First-principles data

Q: What does HISS give for cubic NbMnIrAl (F-43m, #216) (remark: doubtful)?
A: The calculated band-gap energy is 1.06 eV.

Task: estimate the DFT (PBEsol) result for Pb<sub>Al</sub> (site 3 of 3) in tetragonal Ag<sub>3</sub>InAl<sub>2</sub>Se<sub>6</sub> (I-4, #82) (site fraction 1/4).
Answer: calculated largest gap near E<sub>F</sub> 0.619 eV and calculated energy gap between occupied and unoccupied states 0.000 eV

Task: estimate the r2SCAN meta-GGA result for a neutral Sc vacancy in Sc2Pd2Ag (P4/mbm) (30-atom cell).
Answer: average outward displacement of the defect's nearest neighbors -0.217 angstrom and maximum host-atom displacement Δr<sub>max</sub> 0.295 angstrom

Q: What does MACE-MPA-0 (machine-learned potential) give for CaNiCN (P4/nmm) (remark: without LO-TO splitting)?
A: The top zone-centre optical mode is 1327 1/cm.

Task: estimate the rVV10 result for monoclinic Mg<sub>2</sub>SeIBr (C2/m, #12).
Answer: bulk modulus 28 GPa

Q: What does r2SCAN meta-GGA give for Sb<sub>As</sub>[0] in tetragonal Ga<sub>5</sub>PAs<sub>2</sub>Sb<sub>2</sub> (I-4m2, #119) (30-site supercell)?
A: The calculated largest gap near E<sub>F</sub> is 0.537 eV and the calculated energy gap between occupied and unoccupied states is 0.537 eV.

Q: What does DFT (PBEsol) give for the (010) face of orthorhombic Bi<sub>2</sub>InSbTe<sub>6</sub> (Imm2, #44) (slab thickness = 12.7 Å)?
A: The average nearest-neighbor distance is 2.943 angstrom and the shortest interatomic distance is 2.779 angstrom.

Task: estimate the SevenNet-l3i5 (machine-learned potential) result for monoclinic ScZr<sub>5</sub>N<sub>6</sub> (C2/m, #12).
Answer: volume 12.1 Å³ per atom

Task: estimate the r2SCAN meta-GGA result for monoclinic Sc<sub>3</sub>InN<sub>4</sub> (C2/c, #15).
Answer: lattice parameter a 11.12 angstrom, cell parameter along the b axis 6.440 angstrom, lattice parameter c 5.579 angstrom, mass density 5.388 g/cm3, average nearest-neighbor distance 2.232 angstrom and angle between the a and c axes of the conventional cell 109.4 deg

Q: What does vdW-DF3-opt2 give for B2 IrAl (Pm-3m, #221)?
A: The average DOS within approximately ±0.4 eV of the Fermi level is 0.399 states/eV per atom.

Q: What does v2-sregTM give for the (10-10) face of MgZn2-type CaCd<sub>2</sub> (slab thickness = 10.3 Å)?
A: The average DOS within approximately ±0.2 eV of the Fermi level is 0.632 states/eV per atom.

Task: estimate the MS-PBEl result for Al<sub>Ge</sub> (4-fold site) in a sheet of Ge<sub>2</sub>Te<sub>3</sub> (25% Al doping).
Answer: average DOS within approximately ±0.4 eV of the Fermi level 0.487 states/eV per atom

Task: estimate the SG4 result for a thin (010)-oriented layer of MgPdF<sub>4</sub> (film thickness ca. 13 Å, Miller indices {110} referred to the underlying tetragonal lattice).
Answer: average DOS within approximately ±0.2 eV of the Fermi level 0.717 states/eV per atom

Task: estimate the PET-OMat-S (machine-learned potential) result for cubic Mg<sub>2</sub>ScPd (F-43m, #216).
Answer: min. optical phonon freq. at Γ (imag. as negative) 94.03 1/cm

Q: What does r2SCAN meta-GGA give for the (10-10) face of hexagonal ruthenium monoboride (P6<sub>3</sub>/mmc, #194) (slab thickness = 7.4 Å)?
A: The E<sub>vac</sub> − E<sub>F</sub> is 5.04 eV.

Task: estimate the HSE03 result for Be<sub>Ni</sub> in tetragonal dinickel boride (I4/mcm, #140) (site fraction 1/16).
Answer: average DOS within approximately ±0.4 eV of the Fermi level 0.386 states/eV per atom